First-principles data

a collision-limit estimate on PBE0-D3(BJ) run on gas-phase reaction SnF4(NH3) → SnF4 + NH3 (remark: not checked against measurements) finished: log10 of an upper bound on the high-pressure rate constant in s⁻¹ (200 °C) = 4.4, log10 of an upper bound on the high-pressure rate constant in s⁻¹ (300 °C) = 6.5, log10 of an upper bound on the high-pressure rate constant in s⁻¹ (400 °C) = 8.1
ωB97M-V//ωB97X-D3(BJ) run on Co(CO)2(NO)(OH2)⁻(g, loosely bound complex) → Co(CO)2(NO)⁻(g) + H2O(g) (remark: not checked against measurements; spin-contaminated) finished: dissociation energy at 0 K = 0.36 eV
harmonic transition-state theory on optB88-vdW//rev-vdW-DF2 run on the reaction CH3OH* → CH3* + OH* on Sc/Si-terminated ScSi(010) (axes c < a < b) (remark: the same calculation in rev-vdW-DF2 missed its lab check on barriers; the program warned about an electronic state) finished: log10 of the forward rate constant in s⁻¹ (200 °C) = 5.4, log10 of the forward rate constant in s⁻¹ (300 °C) = 6.6, log10 of the forward rate constant in s⁻¹ (400 °C) = 7.6, log10 of the backward rate constant in s⁻¹ (300 °C, per site at unit coverages) = -11.8
r2SCAN+rVV10 run on free-standing (111) slab of polar orthorhombic (Pca21) ZrO2 with 5 cation layers, top and bottom surfaces each with 5 adsorbed H2O per 46 Å² cell, polar direction c (remark: not checked against measurements) finished: effective coordination number in cation layer 1 (counted from the polarization's positive face) = 6.3, effective coordination number in cation layer 2 (counted from the polarization's positive face) = 6.4, effective coordination number in cation layer 3 (counted from the polarization's positive face) = 6.5, effective coordination number in cation layer 4 (counted from the polarization's positive face) = 6.5, effective coordination number in cation layer 5 (counted from the polarization's positive face) = 6.5
r2SCAN on r2SCAN+rVV10 geometries run on organosilica glass (SiCOH) with equimolar CH3 and Si (model composition Si22C22O33H66), one N2 molecule, diffusion bottleneck in a single cell, its center 1.81 Å from the closest atom of the guest-free glass, closest contact d(N–H) = 2.46 Å (remark: not checked against measurements; the glass is a bond-switching model; one of the path's saddles is unconfirmed, so the barrier may be too low) finished: barrier to permeation (highest point of the easiest path through the glass, relative to the free gas) = 0.39 eV, barrier to diffusion (highest point of the easiest path through the glass, relative to the lowest site) = 0.41 eV
PBE0-D3(BJ)//ωB97X-D3(BJ) run on the gas-phase dissociative ionization e⁻ + CH3Cl → CH2Cl + H⁺ + 2 e⁻ finished: thermochemical threshold energy at 0 K = 17.68 eV
CCSD(T)//ωB97X-D3(BJ) run on gaseous InH3(SMe2), name: (dimethyl sulfide)trihydridoindium (remark: not checked against measurements; DFT may falsely share the charge between the ion's pieces) finished: adiabatic ionization energy (the cation is in loosely held pieces) = 8.32 eV
transition-state theory on ωB97M(2)//PBE0-D3(BJ) with Lindemann falloff run on the gas-phase reaction Nb(N(CH3)2)5 → NbH(N(CH3)2)4 + CH3NCH2 (remark: the same calculation in ωB97M-V missed its lab check on main-group rates; the saddle lies below the separated products) finished: log10 of the rate constant in s⁻¹ (300 °C, in 100 Pa of N2) = -0.4